DFT results

LiAgCu₁₆ (space group C2/m, #12) by r2SCAN+SOC → DOS near EF (about ±0.4 eV) 0.286 states/eV per atom
Mg₃Sc₃Rh₂ (space group P6̄2m, #189), neutral magnesium vacancy, supercell of 24 atoms by HSE06 → DOS near EF (about ±0.4 eV) 0.513 states/eV per atom
Ag₃Cu₄ (space group R3, #146), lithium replacing copper (site 1 of 2), 6.25% Li substitution by HSE12s → DOS near EF (about ±0.4 eV) 0.233 states/eV per atom
GdOs2 (space group P63/mmc) by PBEsol+SOC → DOS near EF (about ±0.4 eV) 0.931 states/eV per atom, largest on-site spin moment 6.755 μB, maximum on-site orbital magnetic moment (absolute value) 0.036 μB
L12 AuCu3 (space group Pm-3m), V substituting for Cu, 1 in 24 by PBEsol → DOS near EF (about ±0.4 eV) 0.387 states/eV per atom, spin polarization near EF 13.79 %, largest on-site spin moment 1.918 μB
CoSe (cobalt(II) selenide) (space group P3̄m1, #164), tellurium replacing selenium, site fraction 1/18 by r2SCAN+rVV10 → DOS near EF (about ±0.4 eV) 0.934 states/eV per atom
Ti₄Ni₄GeSi₃ (space group Pm, #6), scandium replacing titanium (next to 1 Ge, 6 Ni and 4 Si), 25% Sc substitution by PBEsol → DOS near EF (about ±0.4 eV) 0.645 states/eV per atom
AuCuSn₂ (space group R3̄, #148), cobalt replacing copper (next to 1 Au, 1 Cu and 6 Sn), site fraction 1/6 by r2SCAN → DOS near EF (about ±0.4 eV) 0.362 states/eV per atom